Simulation summary

Within r²SCAN molecular dynamics, the recoil ejection of Si from the surface of bare 4H-SiC(11-20) (individual trajectory of silicon recoiling perpendicularly outward from 0.23 Å below the slab's highest atom, initial kinetic energy 14.0 eV, 3 Si–C bonds to the surface, 0 K, 1.07 nm² cell) is found to have a silicon height increase Δh at 5.59 fs of 0.54 Å, a silicon height increase Δh at 11.55 fs of 1.07 Å, a silicon height increase Δh at 16.89 fs of 1.52 Å, a silicon height increase Δh at 23.88 fs of 2.05 Å, a silicon height increase Δh at 32.11 fs of 2.58 Å and a silicon height increase Δh at 42.21 fs of 3.08 Å.